DFT results

Calculations on monoclinic ZrO2 (P21/c) alloyed with Lu and Ta at 3.12% and 3.12% of the metal sites, respectively (zero external stress, random alloy modelled by one Zr30LuTaO64 SQS) with r2SCAN+rVV10 (remark: not checked against measurements) yield a Hill bulk modulus of 167 GPa and a Hill shear modulus of 93 GPa.

Calculations on polar Pca2₁ Hf0.5Zr0.5O2 containing B on 12.5% of cation sites together with compensating O-site vacancies on 3.12% of O sites (zero external stress, random alloy modelled by one Hf14Zr14B4O62 SQS) with r2SCAN+rVV10 (remark: not checked against measurements) yield a Hill bulk modulus of 174 GPa and a Hill shear modulus of 80 GPa.

Calculations on polar orthorhombic (Pca21) HfO2 with Mo on 6.25% of the cation sites and compensating vacancies on 3.12% of the cation sites (stress-free, one quasi-random Hf29Mo2O64 cell) with DFT-LDA (remark: not checked against measurements) yield a Hill bulk modulus of 212 GPa and a Hill shear modulus of 109 GPa.

Calculations on charge-compensated Gd/Ge co-doped polar orthorhombic ZrO2 (Pca2_1) with Gd on 12.5% and Ge on 6.25% of cation sites and vacancies on 3.12% of O sites (zero external stress, random alloy modelled by one Zr26Gd4Ge2O62 SQS) with r²SCAN (remark: not checked against measurements; the polar phase is strongly distorted) yield a Hill bulk modulus of 177 GPa and a Hill shear modulus of 79 GPa.

With r2SCAN+rVV10, we obtain for monoclinic P21/c ZrO2 with 6.25% cation-site Sc doping and 1.56% of O sites vacant for charge compensation (zero external stress, random alloy modelled by one Zr30Sc2O63 SQS) (remark: not checked against measurements) a Hill bulk modulus of 182 GPa and a Hill shear modulus of 90 GPa.

Calculations on polar orthorhombic (Pca21) Hf0.5Zr0.5O2 with La on 6.25% of the cation sites, compensating vacancies on 1.56% of the O sites and uncompensated vacancies on 1.56% of the O sites (stress-free, one quasi-random Hf15Zr15La2O62 cell) with HSE (remark: not checked against measurements) yield a Hill bulk modulus of 194 GPa and a Hill shear modulus of 100 GPa.

Calculations on HfO2:(Si,Ti) in the polar Pca2₁ phase, on 3.12% and 3.12% of cation sites respectively (zero external stress, random alloy modelled by one Hf30SiTiO64 SQS) with GGA-PBEsol (remark: not checked against measurements) yield a Hill bulk modulus of 182 GPa and a Hill shear modulus of 97 GPa.

With r²SCAN, we obtain for V-doped polar orthorhombic (Pca2_1) HfO2 with V on 12.5% of the cation sites and compensating vacancies on 3.12% of the cation sites (zero external stress, random alloy modelled by one Hf27V4O64 SQS) (remark: not checked against measurements) a Hill bulk modulus of 157 GPa and a Hill shear modulus of 80 GPa.